Simulation summary

| crystal | symmetry | functional | permittivity at 633 nm (ε1) | permittivity at 633 nm (ε2) |
|---|---|---|---|---|
| tetragonal Pt-Cu-Al compound Pt₉CuAl₂ | P4/mmm | r²SCAN | 0.53 | 35 |